Calculated properties

[r²SCAN+rVV10 shifted to the HSE06 gap] SmCuPCl [R-3m]: no(589 nm) = 3.52, refractive index nc at 589 nm = 3.58